DFT results

r2SCAN run on GdAl₂₃TiSi₅O₄₈ (space group Pm, monoclinic) finished: shear elastic modulus = 109 GPa, Young's modulus E = 275 GPa
r2SCAN+U run on WSi₂O₆ (space group C2/c, monoclinic) finished: shear elastic modulus = 57 GPa, Young's modulus E = 146 GPa
r2SCAN+rVV10 run on Ba₁₁Sb₄Te₅ (space group Cc, monoclinic) finished: shear elastic modulus = 17 GPa, Young's modulus E = 43 GPa
r2SCAN run on ZrTaWC3 (space group C2/m) finished: shear elastic modulus = 214 GPa, Young's modulus E = 524 GPa
r2SCAN run on CaLaYO4 (space group Pnma) finished: shear elastic modulus = 63 GPa, Young's modulus E = 161 GPa
r2SCAN run on Fe7Ni16B6 (space group I4/mmm) finished: shear elastic modulus = 96 GPa, Young's modulus E = 253 GPa
r2SCAN+U run on monoclinic Y₂MoO₆ finished: shear elastic modulus = 57 GPa, Young's modulus E = 149 GPa
r2SCAN run on YMnGe (space group Pnma, orthorhombic) finished: shear elastic modulus = 61 GPa, Young's modulus E = 147 GPa
r2SCAN run on CsKBa₅Nb₈O₂₆ (space group P4/mmm, tetragonal) finished: shear elastic modulus = 38 GPa, Young's modulus E = 95 GPa
r2SCAN+rVV10 run on Sr₆Ga₂As₂Se₅ (space group R-3m, rhombohedral) finished: shear elastic modulus = 33 GPa, Young's modulus E = 81 GPa
r2SCAN run on Li₃AlAs₂ (space group Cmce, orthorhombic) finished: shear elastic modulus = 39 GPa, Young's modulus E = 91 GPa
LDA run on alpha-YAl₃ finished: shear elastic modulus = 46 GPa, Young's modulus E = 117 GPa
r2SCAN+U run on rhombohedral BiFeO3 (space group R3c) finished: shear elastic modulus = 45 GPa, Young's modulus E = 118 GPa
r2SCAN+rVV10 run on Tl₄Sn₅S₁₂ (space group P-1, triclinic) finished: shear elastic modulus = 15 GPa, Young's modulus E = 38 GPa
r2SCAN+rVV10 run on chalcopyrite AgInSe₂ (space group I-42d, tetragonal) finished: shear elastic modulus = 12 GPa, Young's modulus E = 34 GPa
r2SCAN+rVV10 run on LiTl₁₁Sr₁₂Br₂₄Cl₁₂ (space group Cm, monoclinic) finished: shear elastic modulus = 9 GPa, Young's modulus E = 24 GPa